Simulation summary

monoclinic ZrO2 (space group P21/c), Sc on Zr's site, net spin 2 μB at charge +1 and 1 μB at charge 0, in a metastable form at charge 0 | DD-r2SCAN (remark: the same atoms are lower as another defect; such values missed their lab check) | effective phonon frequency ħΩ for charge state +1 in the +1/0 configuration coordinate diagram: 33 meV | reorganisation energy λ for q = 0, starting at the q = +1 equilibrium geometry: 1.27 eV | Huang–Rhys factor for lattice relaxation after the charge-state change +1 → 0, evaluated in charge state 0: 31 | effective phonon frequency ħΩ for charge state 0 in the +1/0 configuration coordinate diagram: 36 meV
rutile TiO2 (space group P42/mnm), Pt on Ti's site, net spin 2 μB at charge +2 and 1 μB at charge +1 | DFT-r2SCAN (remark: the spin is unsure; depends on the cell's size; such values missed their lab check) | effective phonon frequency ħΩ for charge state +2 in the +2/+1 configuration coordinate diagram: 33 meV | reorganisation energy λ for q = +1, starting at the q = +2 equilibrium geometry: 0.54 eV | Huang–Rhys factor for lattice relaxation after the charge-state change +2 → +1, evaluated in charge state +1: 10 | effective phonon frequency ħΩ for charge state +1 in the +2/+1 configuration coordinate diagram: 36 meV | emission FWHM at 0 K for electron capture in charge state +2: 0.44 eV